SevenNet-l3i5 (machine-learned potential) predicts that CdHgZn3S5 in Pm has a formation energy from the elements of -0.61 eV atom⁻¹.
WC gives the (100) surface of CoIn5 in I4/mcm (3.5 Å film) (remark: doubtful: it includes the strain energy of another functional's geometry) a γ_surf of 0.81 J m⁻².
r2SCAN gives neutral antisite La on the Pd sublattice in Pd₂ScLa in P4/mmm, No. 123 (32-site supercell) an average nearest-neighbor outward relaxation at the defect site of 0.067 Å and a maximum host-atom displacement of 0.221 Å.
HSE06 predicts that a neutral Hf vacancy (next to 2 C and 2 N) in Hf8C2N3 in C2/m (26-atom cell) has a DOS near E_F (about ±0.4 eV) of 0.335 states/eV per atom.
SevenNet-0 (machine-learned potential) predicts that AlRuLa₂O₆ in R3̄, No. 148 has an atomic volume of 12.0 Å3/atom.
MACE-MPA-0 (machine-learned potential) gives CdMg₂O₃ in C2/c, No. 15 a formation energy from the elements of -2.20 eV atom⁻¹.
r2SCAN gives HgK₂GeI₆ in R3, No. 146 a cell parameter a of 8.307 Å and a lattice parameter c of 23.20 Å.
B3PW91 gives Al₄P₂BiAs in I4̄, No. 82 a calculated energy gap of 1.99 eV.
PBEsol predicts that a Si-for-Ge substitution (site 2 of 3) in CaGeO₃ wollastonite in P1̄, No. 2 (1 out of 6) has a substitution energy of -3.56 eV.
TPSS gives Au substituting for Ag in Ag2CO3 in P21/m (1 in 12) (remark: doubtful: it includes the strain energy of another functional's geometry) a substitution energy of 0.59 eV.
SevenNet-0 (machine-learned potential) predicts that a neutral vacant Sr site (17-fold site) in Zn₂Mg₉Sr₃ in Immm, No. 71 (42-atom cell, μ_i = μ_i(pure element)) has an energy of formation of 1.57 eV.
r2SCAN+SOC gives a P-for-Si substitution (site 7 of 10) in SnGe₃Si₁₀ in R3m, No. 160 (1 out of 30) a DOS near E_F (about ±0.4 eV) of 0.135 states/eV per atom.
LDA predicts that Al₂Co in P4/mmm, No. 123 has a DOS near E_F (about ±0.4 eV) of 0.452 states/eV per atom.
HSEsol predicts that the (100) surface of SrTiNiAs2 in I-4m2 (3.9 Å film) has an electron affinity of 3.00 eV.
r2SCAN+rVV10 gives Ni₇Sc₃P₄ in C2/m, No. 12 a DOS near E_F (about ±0.4 eV) of 0.579 states/eV per atom.
BEEF-vdW gives PdHfSi in P2₁/m, No. 11 a DOS near E_F (about ±0.4 eV) of 0.331 states/eV per atom.
r2SCAN predicts that an In-for-Ge substitution (site 1 of 4) in Ge₃C₂ in I4̄m2, No. 119 (8.33% In doping) has a cell parameter a of 3.368 Å, a lattice parameter c of 24.82 Å, an average bond length at the dopant site (4 nearest neighbors) of 2.191 Å and a per-atom volume change ΔV/V_0 of 2.745 %.
PBEsol predicts that monoclinic TaLaO₄ (001) in P2₁/c, No. 14 (11.5 Å thick film) has a calculated minimum direct band gap of 3.885 eV.
r2SCAN gives Pt₄Mn₅Fe in Amm2, No. 38 (remark: doubtful) an atomic volume of 15.0 Å3/atom.
GFN1-xTB (tight binding) gives Pb₆Te₃Se₂S in Pmm2, No. 25 a maximum zone-centre vibrational frequency of the computational cell of 252.3 cm^-1.
LDA+SOC gives HgBeS₂ in R3m, No. 160 an effective mass of electrons of 0.13 m_0.
PBEsol predicts that Co₃Mo₃Nb in P6̄m2, No. 187 has a bulk modulus B_0 of 275 GPa.
HSE06 predicts that ZnCdMg₂O₄ in P4/mmm, No. 123 has a calculated widest DOS gap near the Fermi level E_F of 2.161 eV and a calculated E_gap (HOMO-LUMO) of 2.161 eV.
PBEsol predicts that Zr2Ta2MoC5 in Imm2 (remark: without LO-TO splitting) has a highest Γ-point phonon frequency of 657 cm^-1.